* MgZnO2 (Pmc2₁) with Sn replacing 3.12% of the Mg atoms, a dopant density of 6.6×10²⁰ cm⁻³, ordered alloy, periodic array of neutral dopants, at the undoped r2SCAN lattice, no spin-orbit coupling: r2SCAN meta-GGA (remark: not checked against measurements) calculated second in-gap impurity band from the bottom, centroid E − E_VBM 1.55 eV, calculated E_min − E_VBM of the second-lowest impurity band in the gap 1.45 eV, calculated top of the second-lowest impurity band in the gap above the valence band edge 1.58 eV, filled fraction of the second-lowest in-gap dopant band 100 %, on-site Sn contribution to the second-lowest impurity band in the forbidden gap 28 %, Sn-neighbor weight of the next-to-lowest impurity band in the gap 53 %